* In3Zr5 (No. 69): r2SCAN+rVV10 D(E) averaged from about 0.2 eV below to about 0.2 eV above E_F 0.973 states/eV per atom
* Zn3Cd3Mg2O8 (No. 6), neutral Zn_Mg center (site 1 of 2), 32-atom host supercell: GW (G0W0@r2SCAN) calculated largest spacing between adjacent energy levels near the Fermi level 1.636 eV, calculated HOMO-LUMO energy gap ΔE_HL 1.636 eV
* Ni6CoHf2, film with its surfaces parallel to the (001) planes, ~12 Å thick, indexed on the ordered crystal's axes, outermost Ni replaced by Ru: PBEsol average nearest-neighbor distance 2.464 Å, vertical distance between the top and bottom atoms 10.28 Å, nearest-neighbour distance from a substitution site to the rest of the slab 2.514 Å
* IrMnTiGe (No. 216): PET-OMat-S (machine-learned potential) formation energy from the elements -0.6 eV atom⁻¹